With DFT-r2SCAN, we obtain for MoZrSeTe3 [P3m1] a density of states N(E) averaged over approximately EF ± 0.4 eV of 0.269 states/eV per atom.

Calculations on orthorhombic Ni5Al6 [#71] (-1% (001) biaxial strain) with MVS yield a density of states N(E) averaged over approximately EF ± 0.4 eV of 0.392 states/eV per atom.

With TASK, we obtain for monoclinic TaNb2Mo2W6 [#8] (-3% (100) biaxial strain) a density of states N(E) averaged over approximately EF ± 0.4 eV of 0.395 states/eV per atom.

Calculations on orthorhombic FeNi2 [#62] with DFT-r2SCAN yield a density of states N(E) averaged over approximately EF ± 0.4 eV of 0.718 states/eV per atom, a spin polarization around the Fermi energy of -63.62 % and a largest atomic spin magnetic moment of 2.996 μ_B.